[WC] BaO6SrZr2 (P4/mmm): theoretical smallest valence-to-conduction band gap at the same k-point = 3.468 eV
[HSE06@PBE] GeO8SiZn4 (I-4): theoretical smallest valence-to-conduction band gap at the same k-point = 4.359 eV
[PBE] ordered Hf0.5Zr0.5O2 (Pc), +0.8% uniaxial deformation along [010]: theoretical smallest valence-to-conduction band gap at the same k-point = 4.228 eV
[PBE0+D3(BJ)-ATM] O8Sc2TaV (I-4), under biaxial strain of +3% in the (001) plane: theoretical smallest valence-to-conduction band gap at the same k-point = 4.757 eV